Task: estimate the DFT (r2SCAN) result for a neutral calcium vacancy (VCa) in Ca1 Pt1 Si1 (#14) (calcium-rich environment).
Answer: unrelaxed formation energy E_f 3.13 eV and net moment change 0.0 μB